DFT results

PtCu2Al (P4/mmm) was studied in DFT-PBEsol (remark: without LO-TO splitting), where its highest optical phonon frequency at Γ equals 283 cm^-1.